Calculated properties

| formula | symmetry | system | method | remark | surface energy [J/m²] |
|---|---|---|---|---|---|
| AgNi<sub>4</sub>Zr(311) | F-43m, no. 216 | no spin | r2SCAN | - | 2.34 |
| Mg<sub>2</sub>(CH<sub>2</sub>O<sub>2</sub>N)(BO<sub>3</sub>) | Ama2, no. 40 | (140) surface | r2SCAN | - | 0.66 |
| BiMoNb<sub>5</sub>Sb(101) | Pmm2, no. 25 | - | r2SCAN | - | 1.99 |
| C<sub>2</sub>GaMn<sub>6</sub>Si(110) | Fm-3m, no. 225 | - | r2SCAN | - | 1.68 |
| LaO<sub>3</sub>Y(011) | Ibca, no. 73 | - | r2SCAN | - | 1.05 |
| AlNZr<sub>2</sub> MAX phase(11-20) | - | - | r2SCAN | - | 1.92 |
| CoGeMn<sub>4</sub>(101) | P4<sub>2</sub>/mmc, no. 131 | - | r2SCAN | perhaps lowered by a distortion | 1.46 |
| Mg3IrO6 | R3 | (10-17) surface | r2SCAN | may be polar | 1.32 |
| CGaMn<sub>2</sub>(10-12) | P6<sub>3</sub>/mmc, no. 194 | - | r2SCAN | - | 1.52 |
| AlCNSi(11-20) | P3m1, no. 156 | - | r2SCAN | - | 2.66 |
| HfO<sub>4</sub>Zr(101) | P-4m2, no. 115 | - | r2SCAN | - | 1.31 |
| Fe3GaRh2O9 | P63/mcm | (10-13) surface | r²SCAN+U | may be polar | 1.55 |
| Fe<sub>3</sub>Ge(001) | I4/mmm, no. 139 | - | r2SCAN | - | 1.93 |
| CdN<sub>2</sub>Si(210) | Pna2<sub>1</sub>, no. 33 | - | r2SCAN | may be polar | 1.88 |
| Mn3Ir | P63/mmc | (10-10) surface | r2SCAN | - | 1.75 |
| AuCdPtY(110) | F-43m, no. 216 | - | r²SCAN+rVV10 | - | 1.25 |
| As<sub>2</sub>Rb<sub>6</sub>S<sub>4</sub>Se<sub>3</sub>Te(100) | Cm, no. 8 | - | r2SCAN | - | 0.18 |
| O<sub>2</sub>TeZr<sub>2</sub>(101) | I4/mmm, no. 139 | - | r2SCAN | - | 0.99 |
| BrCl<sub>2</sub>Fe(20-1) | C2/c, no. 15 | - | r²SCAN+U+rVV10 | - | 0.20 |
| BiCl<sub>8</sub>Sb(111) | P2<sub>1</sub>/c, no. 14 | - | r²SCAN+rVV10 | may be polar | 0.18 |
| 2H-MoSe2 | P63/mmc | (0001) surface | r²SCAN+rVV10 | - | 0.19 |
| O<sub>4</sub>SiV<sub>2</sub>(010) | Pnma, no. 62 | - | r²SCAN+U | - | 1.18 |
| InNi<sub>2</sub>O<sub>6</sub>Ru(01-15) | R3, no. 146 | - | r²SCAN+U | may be polar | 1.48 |
| O<sub>6</sub>Se<sub>2</sub>Si(11-23) | P6<sub>3</sub>mc, no. 186 | - | r2SCAN | - | 0.29 |
| Li<sub>2</sub>MnN<sub>2</sub>(010) | Ibam, no. 72 | - | r2SCAN | - | 0.75 |
| Ba<sub>2</sub>KNb<sub>2</sub>O<sub>9</sub>Ru(10-10) | P6<sub>3</sub>/mmc, no. 194 | - | r2SCAN | - | 1.21 |
| AlGeMn<sub>4</sub>Rh<sub>2</sub>(116) | I4mm, no. 107 | - | r2SCAN | - | 1.54 |
| Pt<sub>3</sub>W(112) | I4/mmm, no. 139 | - | r2SCAN | - | 2.05 |
| Co<sub>3</sub>Fe<sub>4</sub>Ni(211) | Im-3m, no. 229 | - | r2SCAN | - | 2.67 |
| Cs5CI4 | P-1 | (101) surface | r2SCAN | - | 0.12 |
| B<sub>2</sub>O<sub>7</sub>Sn<sub>2</sub>(100) | C2/m, no. 12 | - | r2SCAN | - | 0.92 |
| corundum-type O<sub>3</sub>Ti<sub>2</sub>(11-20) | R-3c, no. 167 | - | r2SCAN | - | 1.45 |